* N-doped amorphous Ga-Zn-O (one N_O, Ga:Zn = 5:1), at an O site originally bonded to Ga at 1.80 Å, Ga at 1.83 Å, Zn at 2.03 Å: HISS (remark: a learned potential made the glass; not checked against measurements, and a related check on crystals missed; one site in one model) energy change on filling the oxygen vacancy from ½N2 (charge 0 before and -1 after, Fermi level at the conduction band edge, negative if favourable) -0.17 eV, energy change on filling the oxygen vacancy from ½N2 (charge +2 before and -1 after, Fermi level at the conduction band edge, negative if favourable) -2.80 eV
* the second intermediate in the aqueous cleavage of the Si-N bond of SiCl(OH)2-NHSiH3 (a cluster model of nitride with leftover Cl) by water, 3 further explicit waters, in pure water, associative path; at this point: adduct: B3LYP-D4/C-PCM Si-N bond distance (bond to the leaving group) 1.759 angstrom